Computed values

gaseous MgCl(OMe)⁻ (doublet, anion of: chloro(methoxo)magnesium) was studied in ωB97X-D3(BJ), where its magnesium–chlorine distance equals 2.319 Å, its magnesium–oxygen distance equals 1.866 Å and its Cl–Mg–O angle equals 116 degrees.

gaseous MgCl(SH)⁺ (doublet, cation of: chloro(sulfanyl)magnesium) was studied in ωB97X-D3(BJ), where its magnesium–chlorine distance equals 2.121 Å, its magnesium–sulfur distance equals 2.503 Å and its Cl–Mg–S angle equals 175 degrees.

Within ωB97X-D3(BJ), gaseous MgClI⁻ (doublet, anion of: chloroiodomagnesium) is found to have a magnesium–chlorine distance of 2.295 Å, a magnesium–iodine distance of 2.683 Å and a Cl–Mg–I angle of 116 degrees.

Within PBE0-D3(BJ), gaseous MgCl(NHMe) is found to have a central-atom-to-ligand Mg-Cl distance of 2.183 Å, a central-atom-to-ligand Mg-N distance of 1.878 Å, an intrinsic atomic orbital (IAO) charge of the central Mg atom of 1.61 e and a QTAIM charge on the central Mg of 1.69 e.

Within ωB97X-D3(BJ), gaseous MgCl(OEt)⁺ (doublet, cation of: chloro(ethoxo)magnesium) is found to have a magnesium–chlorine distance of 2.124 Å, a magnesium–oxygen distance of 1.943 Å and a Cl–Mg–O angle of 175 degrees.